DFT results

r²SCAN gives the Au interstitial in α-quartz SiO₂ (net spin 0 μB at charge +1 and 1 μB at charge 0) (remark: one charge is never the lowest (negative U); the carrier changes its orbital on the way; from an extrapolated curve; such barriers missed their lab check, and real ones can be far lower) a classical capture barrier from the configuration-coordinate curves (electron capture at charge +1) of 0.04 eV.
r²SCAN gives a complex of F substituting for N and Li substituting for Ga in wurtzite GaN (in its lowest form at each charge) (remark: not checked against measurements) a lowest principal value of the elastic dipole (positive if it expands the crystal) (charge 0) of 4.0 eV, a middle principal value of the elastic dipole (positive if it expands the crystal) (charge 0) of 4.8 eV and a highest principal value of the elastic dipole (positive if it expands the crystal) (charge 0) of 5.1 eV.
PBEsol gives wurtzite GaN co-doped with Mg (8.33% of cation sites) and Zr (8.33% of cation sites) ((0001) film at 0% biaxial strain, one quasi-random Ga40Mg4Zr4N48 cell, single domain) (remark: the same calculation in r2SCAN+rVV10 missed its lab check) a piezoelectric constant d33,f of a clamped film (along its normal) of 4.09 pm/V.
PBEsol on rescaled r2SCAN geometries gives a freestanding [100]-oriented nanowire, 0.96 nm in diameter, of IrAl [Pm3̄m, no. 221] (16 atoms per repeat, as Al8Ir8) (remark: not checked against measurements) an excess energy over the bulk crystal (0 K) of 0.912 eV/atom and an excess energy per nominal surface area (0 K) of 2.61 J/m².
r2SCAN-D4//ωB97X-D3(BJ) gives the gas-phase dissociative ionization e⁻ + TiF4(NCMe) → TiF4 + MeCN⁺ + 2 e⁻ (NCMe: acetonitrile) (remark: not checked against measurements) a thermochemical threshold energy at 0 K of 12.21 eV.
PBEsol (partly with r2SCAN force constants) + T-matrix and Boltzmann transport predicts that Zn substituting for Si in beta-SiC (neutral, 2 unpaired electrons) (remark: the same calculation in r2SCAN missed its lab check; leaves out scattering by the defect's spin or reorientation; may not be converged in the phonon mesh; rough, as its spin state depends on the k-points) has a threshold defect concentration (lowering the lattice thermal conductivity at 300 K by 10%) of 1.6e+18 cm⁻³ and a threshold defect concentration (lowering the lattice thermal conductivity at 300 K by 50%) of 4.2e+19 cm⁻³.
RPBE ΔSCF on r2SCAN+rVV10 geometries gives a C atom (bonded to 2 H, N and C; one of 2 alike) of intact adsorbed HNEt2 on bare NiAl(110) (coverage 1.08 per nm²) (remark: not checked against measurements; the hole is probably overscreened in this small cell) a core-level C 1s binding-energy shift (relative to C bonded to 2 H, N and C in gaseous HNEt2, after adding the adsorbate-free surface's work function) of -0.56 eV.
RPBE//rev-vdW-DF2 gives the reaction Al(CH3)3(g) + CoCl2(g) → CoAl(s) + 1/2 C2H6(g) + 2 CH3Cl(g) (remark: this method missed its lab check, putting depositions too far uphill) an electronic reaction energy of -1.86 eV, a reaction free energy with each gas at 1 bar (200 °C) of -1.52 eV, a reaction free energy with each gas at 1 bar (300 °C) of -1.47 eV and a reaction free energy with each gas at 1 bar (400 °C) of -1.42 eV.
r2SCAN with HSE06 band edges gives the Co interstitial in rhombohedral AlF₃ (remark: a lower state may be missing; an unsure finite-size correction) a zero phonon line (electron capture at charge +2) of 5.27 eV, a relaxation energy (electron capture at charge +2) of 1.51 eV, a mean phonon energy (electron capture at charge +2) of 68 meV, a lower bound on the Huang Rhys factor (electron capture at charge +2) of 22.1, a classical barrier to nonradiative capture (electron capture at charge +2) of 2.34 eV and an emission width at 300 K (electron capture at charge +2) of 0.81 eV.
r2SCAN-D4//rev-vdW-DF2 predicts that the sublimation Mg2(dmamp)2(acac)2(s) → Mg2(dmamp)2(acac)2(g) (molecular crystal, space group P-1, 1 formula unit per primitive cell) (remark: the same calculation in rev-vdW-DF2 missed its lab check on differences between like compounds) has a static sublimation energy (no vibrations) of 133.4 kJ/mol, a sublimation enthalpy at 298 K of 128.4 kJ/mol and a D4 dispersion part of the static sublimation energy of 94.9 kJ/mol.
ωB97X-D3(BJ) gives gaseous CH3CHF2 (name: 1,1-difluoroethane) a C-H bond length of 1.091 Å, a C-C distance of 1.504 Å and a C-F bond length of 1.368 Å.
ωB97M-V/SMD//B3LYP-D4 gives the first intermediate in the aqueous cleavage of the P-O bond of PO(OH)2-OPO(OH)2 (a cluster model of phosphosilicate glass) by HF (3 further explicit waters, etchant at 1 mol/L, associative path; at this point: adduct) a P-O Wiberg bond order (bond to the leaving group) of 0.42, an intrinsic atomic orbital charge on the central P of 2.25 e, an intrinsic atomic orbital charge on the leaving O of -0.99 e and a P-F Wiberg bond order (new bond) of 0.51.
HSE06 (relaxed in HSE06) predicts that the fluorine-on-oxygen substitutional defect in amorphous indium-gallium-zinc oxide (In:Ga:Zn molar ratio of 1:2:1) (at an O site originally bonded to Ga at 1.86 Å, In at 2.06 Å, In at 2.16 Å, Fermi level at the conduction band minimum, against ½F2 and ½O2) (remark: a learned potential made the glass; not checked against measurements; one site in one model; may include the glass's own relaxation) has a formation energy (charge +1) of -0.48 eV.
harmonic transition-state theory on rev-vdW-DF2 gives the elementary step NH₃* + I* → NH₂* + HI* on N/Ti-terminated TiN(100) (remark: this method missed its lab check on barriers) a log10 of the backward rate constant in s⁻¹ (300 °C, per site at unit coverages) of 12.7.
HISS predicts that an N dangling bond (backed by three Ga) near the interface of Al2O3 on Al0.25Ga0.75N(0001) (1.0 Å into the Al0.25Ga0.75N from interface 2, the N face, (000-1), of Al0.25Ga0.75N against Al2O3, total charge 0, reaction: N-H + H′2 → N-H′ + HH′) (remark: one path at one site in one model; more than one step, with one saddle converged; not checked against measurements) has an energy of the transition state relative to the neutral passivated site alone and H2 in the gas of 2.96 eV.
r2SCAN+rVV10 with HSE06 band edges gives O substituting for Se in monoclinic As₂Se₃ [P2₁/c, no. 14] (on the 4e site with 2 As neighbours at a mean 2.41 Å, in the growth that favours it most, with chemical potentials relative to the elements of -2.17 eV for O and -0.23 eV for Se) (remark: a lower state may be missing; not checked against measurements) a formation energy with Fermi level at valence band top (charge 0) of 0.44 eV and a formation energy with Fermi level in mid gap of 0.44 eV.
r2SCAN+rVV10 predicts that pseudomorphic Pb on clean TaC(100) (remark: this method missed its lab check on wetting) has an energy per atom to add monolayer 1 from the unstrained bulk metal (negative if it wets) of -0.03 eV, an energy per atom to add monolayer 2 from the unstrained bulk metal of 0.09 eV, an energy per atom to add monolayer 3 from the unstrained bulk metal of 0.11 eV, a change in surface energy from the first monolayer, against the bulk metal of -0.05 J/m² and a binding energy per atom of the first monolayer against free atoms (positive if bound) of 3.13 eV.
ωB97M-V with measured sublimation enthalpies and rev-vdW-DF2's formation energy of the solid gives the reaction RhF6(g) + Al(CH3)3(g) + 3 H2(g) → RhAl(s) + 3 CH3(g) + 6 HF(g) (remark: this method missed its lab check) a reaction enthalpy at 298 K of -7.36 eV.
rev-vdW-DF2 gives the reaction Ta(CO)* → Ta* + CO* on Al-terminated Al3Ta(110) (remark: this method puts whole depositions too far uphill) a reaction energy (each species adsorbed separately) of 1.26 eV.
B2GP-PLYP-D3(BJ)//ωB97X-D3(BJ) gives the gas-phase dissociative ionization e⁻ + 4-NCC6H4NH2 → C7H4N⁺ (SMILES N#Cc1cc[c]cc1) + NH2 + 2 e⁻ (parent molecule: 4-aminobenzonitrile) (remark: this method's mean absolute error is over its lab check's limit) a thermochemical threshold energy at 0 K of 13.34 eV.
ωB97X-D3(BJ) gives the transition structure for WH(NH₂)(CO)₅ formation from W(CO)₅ and NH₃ by gas-phase oxidative addition (singlet path) a N-H distance (breaking bond) of 1.71 Å, a N-H Mayer bond order (breaking bond) of 0.22, a W-N distance (forming bond) of 2.23 Å, a W-N Mayer bond order (forming bond) of 0.65, a W-H distance (forming bond) of 1.73 Å and a W-H Mayer bond order (forming bond) of 0.58.
r2SCAN-D4/SMD//B3LYP-D4 gives the aqueous oxidation of the Si-Si bond of Si(SiH3)F2-SiH3 (a cluster model of silicon) by H2O2 with F⁻ (3 further explicit waters, etchant at 1 mol/L, its parts already together, multistep oxidation) (remark: this method missed its lab check; the change with temperature is unreliable) a log10 of the Eyring rate per bond in s⁻¹ (80 °C, 1 mol/L of preassociated etchant) of 8.7.
r2SCAN+rVV10 gives the reaction 1/2 S2(g) → S(surface) on bare Cu(111) following sulfur adsorption, 1.5 × 10¹⁴ cm⁻² S added (0.66 nm² cell) (remark: this method missed its lab check) a mean reaction energy (from zero up to this coverage) of -2.29 eV.
HSE06 gives H-decorated O vacancy near the interface of amorphous SiO₂ on amorphous InGaZnO₄ (interface model 2) (6.6 Å into the amorphous InGaZnO4 from interface 1) (remark: one site in one model; a nearby site is lower; a lower state of another sort isn't counted; a lower structure may be missing; the passivant doesn't stay bonded at the defect; binding against interstitial H probably comes from the glass's unlike sites, not an attraction; includes a wider rearrangement of the stack; its depth differs with its charge; not checked against measurements) a binding energy (positive if bound) relative to interstitial H 5.0 Å into the amorphous InGaZnO4 (Fermi level at mid-gap of amorphous InGaZnO4) of 1.90 eV.